Calculations on Co2Ni (C2/c) with r²SCAN yield a formation energy of 0.01 eV/atom.
Calculations on ordered Cs0.2K0.8Cl (P4/nmm) with r²SCAN+rVV10 yield a volume of 32.8 Å³/atom.
With r²SCAN+rVV10, we obtain for AuPSe4 (P42/mcm) a density of 4.63 g/cm³, an energy above competing phases of 50 meV/atom and a cohesive energy of 3.05 eV/atom.
Calculations on lanthanum cobaltite (P-1) with HSE06 yield a largest atomic moment of 3.02 μB, a magnetisation of 0.41 T and a lead of parallel spins over the best other order of 21 meV per magnetic atom. In the lab, LaCoO3 (phase not stated) shows a saturation moment per atom of 0.12 μB (10 K, tensile-strained epitaxial film on LSAT(110), magnetization curve).
With GGA-PBE, we obtain for CaAlTaO5 (C2/c) a density of 5.24 g/cm³, an energy above competing phases of -9 meV/atom and a cohesive energy of 6.67 eV/atom.
Calculations on ordered In0.5Al0.5N (I-42d) (compare: mixture) with LDA yield a volume in LDA of 12.38 Å³ per atom and a formation energy in LDA of -0.901 eV per atom.
Calculations on NaLu2O2N (P-3m1) with r²SCAN yield a density of 8.81 g/cm³, an energy above competing phases of 2 meV/atom and a cohesive energy of 6.10 eV/atom.
With r²SCAN, we obtain for LiLaAl (Imma) a volume of 23.5 Å³/atom.
With r²SCAN, we obtain for Cu2Cr2O7Cl2 (C2) a largest atomic moment of 0.57 μB, a magnetisation of 0.00 T and a lead of parallel spins over the best other order of -20 meV per magnetic atom.
With r²SCAN+U, we obtain for TlFe2F7 (P21) a net magnetic moment of 0.00 μB/atom.
With r²SCAN, we obtain for RhIr3S6 (R3) a calculated band gap of 1.12 eV.
With r²SCAN, we obtain for RbLi5Sb2 (R-3m) a shear modulus of 18.1 GPa and a Young's modulus of 43 GPa.